Calculated properties

monoclinic In5GaAs5Sb (space group #8); HSE06; calculated widest gap near the Fermi level: 0.390 eV; calculated gap between filled and empty levels: 0.390 eV